Simulation summary

At the RPBE level, magnesium at the [1-10] tilt Σ3 (112) symmetric coincidence-site-lattice grain boundary in BCC W (solute coverage of one atom per 0.74 nm²) (remark: only its sign in r2SCAN was checked against measurements) shows a Δ(2γ_int) per solute atom in the Rice-Wang model, solute in the as-cleaved position (negative = embrittling) of -1.59 eV.
According to PBEsol, Mo at the W(001)/TiN(001) coincidence interface (one solute per 0.80 nm² of interface, lattice-matched at 8:9 surface cells with a 45° twist, mismatch strain of -0.2% and -0.2% taken up by TiN) (remark: the same calculation in r2SCAN missed its lab check; an idealized interface, with no sites tried inside the TiN) has a Rice-Wang ΔW_sep per solute, solute retained on the cleaved TiN surface (< 0 embrittling) of 4.86 eV.